## huntite-type gadolinium aluminium borate
r²SCAN results
per-atom electron population of the occupied Gd(5d) states: 1.1
occupied Gd 5d band centre relative to the VBM: -3.13 eV
per-atom electron population of the occupied Gd(4f) states: 7.1
occupied Gd 4f band centre relative to the VBM: -2.61 eV
per-atom electron population of the occupied Al(3p) states: 0.7
occupied Al 3p band centre relative to the VBM: -4.51 eV